Q: What does CCSD(T)//ωB97X-D3(BJ) give for the gas-phase dissociative electron attachment e⁻ + Ga(allyl)Me2 → GaMe2⁻ + allyl (remark: not checked against measurements)?
A: The E_th (thermochemical, 0 K) is 1.60 eV.

Task: estimate the r2SCAN-D4//ωB97X-D3(BJ) result for the gas-phase dissociative electron attachment e⁻ + AlCl2(NEtMe) → AlCl2 + NEtMe⁻ (remark: not checked against measurements).
Answer: E_th (thermochemical, 0 K) 3.15 eV

Task: estimate the r2SCAN-D4//ωB97X-D3(BJ) result for the gas-phase dissociative electron attachment e⁻ + MeNHNH2 → NHMe + NH2⁻ (parent molecule: methylhydrazine) (remark: not checked against measurements).
Answer: E_th (thermochemical, 0 K) 1.83 eV

Task: estimate the B2GP-PLYP-D3(BJ)//ωB97X-D3(BJ) result for the gas-phase dissociative ionization e⁻ + Si(NMe2)3 → Si(NMe2)2 + NMe2⁺ + 2 e⁻ (remark: not checked against measurements; a ground state's spin is unsure; the ion is taken intact, though it has a lower isomer).
Answer: E_th (thermochemical, 0 K) 10.84 eV

Q: What does CCSD(T)//ωB97X-D3(BJ) give for the dissociative (e,2e) ionization of gas-phase Co(SiCl3) to SiCl3⁺ and neutral Co (remark: not checked against measurements)?
A: The E_th (thermochemical, 0 K) is 10.64 eV.

Q: What does PBE0-D3(BJ)//ωB97X-D3(BJ) give for the gas-phase dissociative ionization e⁻ + Fe(CO)3(NMe3) → Fe(CO)3⁺ + NMe3 + 2 e⁻ (remark: not checked against measurements)?
A: The E_th (thermochemical, 0 K) is 8.42 eV.

Task: estimate the CCSD(T)//ωB97X-D3(BJ) result for the gas-phase electron–C2HF3 collision process yielding the C2F3⁺ fragment ion, a neutral H atom and 2 free electrons (parent molecule: trifluoroethylene) (remark: a ground state's spin is unsure).
Answer: E_th (thermochemical, 0 K) 15.13 eV

Q: What does CCSD(T)//ωB97X-D3(BJ) give for dissociative electron capture by gaseous SnCl(NH2)3 to give Sn(NH2)3⁻ and atomic chlorine (remark: not checked against measurements)?
A: The E_th (thermochemical, 0 K) is 1.88 eV.

Task: estimate the PBE0-D3(BJ)//ωB97X-D3(BJ) result for electron-impact ion-pair formation from gas-phase MoCl4(NH2) producing MoCl4⁻ and NH2⁺ (remark: not checked against measurements).
Answer: E_th (thermochemical, 0 K) 10.51 eV

Q: What does B2GP-PLYP-D3(BJ)//ωB97X-D3(BJ) give for the gas-phase ion-pair formation e⁻ + NbO(OH)2 → NbO(OH)⁺ + OH⁻ + e⁻ (remark: not checked against measurements)?
A: The E_th (thermochemical, 0 K) is 10.85 eV.

Task: estimate the B2GP-PLYP-D3(BJ)//ωB97X-D3(BJ) result for the gas-phase dissociative electron attachment e⁻ + TaBr5 → TaBr4⁻ + Br (remark: not checked against measurements).
Answer: E_th (thermochemical, 0 K) 1.07 eV

Task: estimate the PBE0-D3(BJ)//ωB97X-D3(BJ) result for the gas-phase ion-pair formation e⁻ + ZrCp(OH)2 → Zr(OH)2⁺ + Cp⁻ + e⁻ (remark: not checked against measurements).
Answer: E_th (thermochemical, 0 K) 8.91 eV

Task: estimate the ωB97M-V//ωB97X-D3(BJ) result for the gas-phase dissociative electron attachment e⁻ + Si(OMe)3(O2CH) → Si(OMe)2(O2CH) + OCH3⁻ (remark: not checked against measurements).
Answer: E_th (thermochemical, 0 K) 3.52 eV

Task: estimate the r2SCAN-D4//ωB97X-D3(BJ) result for the gas-phase dissociative ionization e⁻ + HiPr-fmd → (CH3)2CHNCHNH⁺ (rearranged) + iPr + 2 e⁻ (parent molecule: N,N'-diisopropylformamidine).
Answer: E_th (thermochemical, 0 K) 9.01 eV

Q: What does r2SCAN-D4//ωB97X-D3(BJ) give for the gas-phase ion-pair formation e⁻ + GeH(OMe)2 → Ge(OMe)2⁺ (rearranged) + H⁻ + e⁻ (remark: not checked against measurements)?
A: The E_th (thermochemical, 0 K) is 9.35 eV.

Q: What does CCSD(T)//ωB97X-D3(BJ) give for electron attachment to an isolated SiH(OH)3 molecule with dissociation into neutral SiH(OH)2 and the OH⁻ anion (remark: not checked against measurements)?
A: The E_th (thermochemical, 0 K) is 4.06 eV.

Q: What does PBE0-D3(BJ)//ωB97X-D3(BJ) give for the reaction TeH(CF3)(g) + e⁻ → TeH(g) + CF3⁺(g) + 2e⁻ (remark: not checked against measurements)?
A: The E_th (thermochemical, 0 K) is 11.16 eV.

Task: estimate the PBE0-D3(BJ)//ωB97X-D3(BJ) result for the gas-phase dissociative ionization e⁻ + CF3COMe → CF3 + CH3CO⁺ + 2 e⁻ (parent molecule: 1,1,1-trifluoroacetone).
Answer: E_th (thermochemical, 0 K) 10.49 eV

Task: estimate the PBE0-D3(BJ)//ωB97X-D3(BJ) result for the gas-phase dissociative electron attachment e⁻ + In(SiCl3)Cl2 → InCl2 + SiCl3⁻ (remark: not checked against measurements).
Answer: E_th (thermochemical, 0 K) -0.37 eV

Q: What does r2SCAN-D4//ωB97X-D3(BJ) give for the gas-phase dissociative electron attachment e⁻ + FeH(CO)2 → Fe(CO)2⁻ + H (remark: not checked against measurements; a ground state's spin is unsure)?
A: The E_th (thermochemical, 0 K) is 1.30 eV.

Q: What does r2SCAN-D4//ωB97X-D3(BJ) give for the gas-phase dissociative electron attachment e⁻ + nBuOH → nPr + CH2OH⁻ (parent molecule: 1-butanol) (remark: not checked against measurements)?
A: The E_th (thermochemical, 0 K) is 3.67 eV.

Q: What does PBE0-D3(BJ)//ωB97X-D3(BJ) give for the gas-phase dissociative electron attachment e⁻ + LiCp → Li + Cp⁻ (remark: not checked against measurements)?
A: The E_th (thermochemical, 0 K) is 1.79 eV.

Q: What does B2GP-PLYP-D3(BJ)//ωB97X-D3(BJ) give for the gas-phase ion-pair formation e⁻ + TeCl(NHMe) → Te(NHMe)⁺ + Cl⁻ + e⁻ (remark: not checked against measurements; a ground state's spin is unsure)?
A: The E_th (thermochemical, 0 K) is 6.90 eV.

Q: What does ωB97M-V//ωB97X-D3(BJ) give for the reaction SbClBr2(g) + e⁻ → SbBr2⁺(g) + Cl⁻(g) + e⁻ (remark: not checked against measurements)?
A: The E_th (thermochemical, 0 K) is 7.83 eV.